formula; symmetry; system; theory; remark; result
MnNiSb2O8; Cmmm, no. 65; -; r²SCAN; doubtful; hole eff. mass (directional harmonic avg.) 1.258 m_e
perovskite CdCsF3; -; -; GGA-PBEsol; doubtful; hole eff. mass (directional harmonic avg.) 1.051 m_e
C3H9ClSn; P21/m, no. 11; at 1 GPa; mBJ; doubtful; hole eff. mass (directional harmonic avg.) 4.292 m_e
MoNb2O8; Cmm2, no. 35; +3% biaxial strain in the (001) plane, other dimensions held; r²SCAN; -; "hole eff. mass (directional harmonic avg.) 2.489 m_e; half-trace of the in-plane stress tensor (compression negative) 13.64 GPa"
YBiO2Se; Cmcm; +2.4% biaxial strain in the (100) plane, other dimensions held; r²SCAN; -; "hole eff. mass (directional harmonic avg.) 0.637 m_e; E_strained − E_unstrained 11.96 meV per atom; half-trace of the in-plane stress tensor (compression negative) 4.201 GPa"
C19H14F6N2; P-1, no. 2; at 1 GPa; optB88-vdW; doubtful; hole eff. mass (directional harmonic avg.) 4.364 m_e
B2PN; I-42d, no. 122; -; GGA-PBEsol; -; "hole eff. mass (directional harmonic avg.) 0.775 m_e; G_Hill 225.2 GPa; E_VRH 516.2 GPa; single-crystal elastic constant C11 494.3 GPa; single-crystal elastic constant C12 117.1 GPa"
Sb2S3; P21/m; -; SOGGA11; -; "hole eff. mass (directional harmonic avg.) 0.248 m_e; median ħω of optical transitions 2.797 eV"